Computed values

Q: What does DFT (PBEsol) give for Cl5CoCs2F (I4mm)?
A: The mixing enthalpy with respect to Fm-3m Cs2CoF6 and Fm-3m Cs2CoCl6 is 15.12 meV/atom, the VRH Poisson's ratio is 0.281, the longitudinal wave velocity of the polycrystalline aggregate is 2.350 km s⁻¹, the aggregate shear-wave velocity VS is 1.297 km s⁻¹ and the Debye temperature from elastic constants is 142.6 K.